Computed values

| Formula | Case | Functional | Remark | Passivation reaction energy (negative if exothermic) exchanging atoms with O2 molecules (Fermi level at mid-gap of Al0.25Ga0.75N) [eV] | Passivation reaction energy (negative if exothermic) from H2O, releasing H2 (Fermi level at mid-gap of Al0.25Ga0.75N) [eV] |
|---|---|---|---|---|---|
| nitrogen vacancy with an added oxygen atom near the interface of Si₃N₄ deposited on the polar faces of Al₀.₂₅Ga₀.₇₅N | in Al₀.₂₅Ga₀.₇₅N, 1.4 Å from the metal-polar Al₀.₂₅Ga₀.₇₅N(0001)/Si₃N₄ interface (no. 1) | HSE | one site in one model; not checked against measurements | -5.05 | -2.44 |